compound, symmetry, system, theory, remark, result
K3Li3PAs, R3m, +0.8% biaxial strain in the (0001) plane, GGA-PBEsol, -, strain energy per atom 0.245 meV/atom; average in-plane stress (tensile positive) 0.259 GPa
SnSi11, P-4m2, "(001) biaxial strain, ε∥ = +3%, ε⊥ = 0", GGA-PBEsol, -, strain energy per atom 22.50 meV/atom; average in-plane stress (tensile positive) 5.360 GPa
Cd2HgS2Se, P3m1, (0001) plane strained biaxially by -2.4%, LAK, -, strain energy per atom 9.372 meV/atom; average in-plane stress (tensile positive) -2.167 GPa
Co5Ir3, Fmm2, "(100) biaxial strain, ε∥ = -3.6%, ε⊥ = 0", GGA-PBEsol, doubtful, strain energy per atom 70.61 meV/atom